underdense amorphous InGaZnO4 of density 5.24 g/cm³, O atom (neighbours Ga at 1.88 Å (which has 4 O), Ga at 1.92 Å (5 O), In at 2.11 Å (4 O); 3.41 Å from the defect) at an O vacancy (charge 0; the missing O was bonded to 2 In and 2 Zn; nearest metals In at 1.8 Å, In at 2.2 Å, Zn at 2.5 Å and Zn at 2.6 Å) by r2SCAN with a full core hole (remark: such values missed their lab check; a learned potential made the glass) → O K-edge XAS onset shift vs. the same atom in the defect-free structure 0.27 eV, O K-edge XAS spectral centroid relative to that of the same atom in the absence of the defect 0.50 eV
C2H5/RuAl(100) (Al-terminated, Al precoverage 9.3 nm⁻²), periodic surface cell of 1.07 square nanometres by rev-vdW-DF2 (remark: this method missed its lab check on clean surfaces) → E_form using CH4 gas and H2 gas as references 0.87 eV, adsorption energy difference from the bare surface (positive if weaker) 0.12 eV
YCo2Si2 in I4/mmm, (111) single crystal, in-plane transport perpendicular to [1-10], fully diffuse surface scattering (p = 0) by r2SCAN + a Boltzmann size-effect model (remark: not checked against measurements; its bulk resistivity comes from a calculation that missed its lab check) → square-wire resistivity at 295 K and 5 nm linewidth 25.8 μΩ·cm, square-wire resistivity at 295 K and 10 nm linewidth 17.1 μΩ·cm, square-wire resistivity at 295 K and 20 nm linewidth 12.7 μΩ·cm
gaseous Ni(OMe), name: methoxonickel by CCSD(T)//ωB97X-D3(BJ) (remark: not checked against measurements; a ground state's spin is unsure; an electronic state is unsure; spin-contaminated; not a one-electron transition, so may not be a spectrum's first strong band) → anion vertical detachment energy 1.41 eV
reaction CoH(tmeda)Cl* + H* → Co(tmeda)Cl* + H2* on Al/Co-terminated CoAl(110), tmeda: tetramethylethylenediamine by rev-vdW-DF2 → cobalt-hydrogen distance in the activated complex (bond being broken) 2.72 Å, d(H–H) at the saddle point for the bond being formed 0.77 Å, ν‡ (magnitude of the imaginary frequency, fixed slab) 383 cm⁻¹, net Bader charge on the adsorbate in the activated complex -0.58 e, ZPVE correction to the forward barrier height 0.01 eV
the aqueous cleavage of the Si-O bond of Si(OH)3-OSi(OH)3 (a cluster model of SiO2) by OH⁻, 2 further explicit waters, etchant at 1 mol/L, associative path by ωB97M-V/SMD//B3LYP-D4 (remark: this method missed its lab check) → G_rel of the reactant complex (RC) at 25 °C, with the infinitely separated reactants set to zero -38.0 kJ mol⁻¹, free energy of TS1 (Si–O formation with H transfer) relative to the isolated reactants at 25 °C 6.1 kJ mol⁻¹, ΔG(INT) vs. separated reactants (adduct, 25 °C) -13.5 kJ mol⁻¹, relative free energy of TS2 at 25 °C (Si-O cleavage, separated reactants taken as zero) 1.2 kJ mol⁻¹, ΔG(separated reactants → product complex) at 25 °C -29.5 kJ mol⁻¹
CsCl-type RuGa, crystal structure from r2SCAN by PBEsol + Boltzmann transport with a constant mean free path (remark: not checked against measurements) → transverse orbital magnetoresistance Δρ/ρ at Bλ = 100 T nm (averaged over three axes) 0.32 %, transverse orbital magnetoresistance Δρ/ρ at Bλ = 1000 T nm (averaged over three axes) 13 %, three-axis-averaged longitudinal orbital magnetoresistance at Bλ = 100 T·nm 0.10 %, three-axis-averaged longitudinal orbital magnetoresistance at Bλ = 1000 T·nm 2.1 %
4H-SiC in P63mc, Tc on Si's site, in its lowest form at each charge by HSE06 (remark: not checked against measurements) → Ω_rel for q = -1 with E_F at the valence-band maximum 6.8 Å^3, relaxation volume in charge state -1 with the Fermi level at the conduction band minimum 6.4 Å^3, biaxial strain coefficient of the formation energy ((001) plane, tensile strain positive) in charge state -1, Fermi energy at the valence-band maximum -147 meV/%, strain coefficient of the formation energy for uniaxial stress along [100], tension positive, charge state q = -1, E_F = VBM -58 meV/%